First-principles data

With DFT (r2SCAN), we obtain for ScHfTa2C4 [P2/m] an interband ε2 (3 eV) of 12 and an interband ε2 (5 eV) of 13.
With DFT (r2SCAN), we obtain for PdAu2Zn7 [#156] an interband ε2 (0.5 eV) of 122, an interband ε2 (0.75 eV) of 72, an interband ε2 (1 eV) of 51, an interband ε2 (1.25 eV) of 32, an interband ε2 (1.5 eV) of 15 and an interband ε2 (2 eV) of 8.1.
With DFT (r2SCAN), we obtain for Ba3Pt2Ga9 [#71] an interband ε2 (0.5 eV) of 52, an interband ε2 (0.75 eV) of 36, an interband ε2 (1 eV) of 31, an interband ε2 (1.25 eV) of 27, an interband ε2 (1.5 eV) of 27 and an interband ε2 (2 eV) of 21.
Calculations on La8Si5As [I-4] with DFT (r2SCAN) yield an interband ε2 (0.5 eV) of 18, an interband ε2 (0.75 eV) of 26, an interband ε2 (1 eV) of 24, an interband ε2 (1.25 eV) of 23, an interband ε2 (1.5 eV) of 19 and an interband ε2 (2 eV) of 14.
Calculations on YbMnSb2 [#129] with DFT (r2SCAN) yield an interband ε2 (3 eV) of 12 and an interband ε2 (5 eV) of 8.7.
With DFT (r2SCAN), we obtain for BaAu5Ga3 [Cmcm] an interband ε2 (0.5 eV) of 74, an interband ε2 (0.75 eV) of 55, an interband ε2 (1 eV) of 47, an interband ε2 (1.25 eV) of 40, an interband ε2 (1.5 eV) of 33 and an interband ε2 (2 eV) of 16.
Calculations on EuMo2Ge2N [#123] with DFT (r2SCAN) yield an interband ε2 (0.5 eV) of 47, an interband ε2 (0.75 eV) of 31, an interband ε2 (1 eV) of 26, an interband ε2 (1.25 eV) of 21, an interband ε2 (1.5 eV) of 18 and an interband ε2 (2 eV) of 22.
Calculations on Pd6Cu2Ag [#69] with DFT (r2SCAN) yield an interband ε2 (0.5 eV) of 53, an interband ε2 (0.75 eV) of 48, an interband ε2 (1 eV) of 39, an interband ε2 (1.25 eV) of 30, an interband ε2 (1.5 eV) of 23 and an interband ε2 (2 eV) of 16.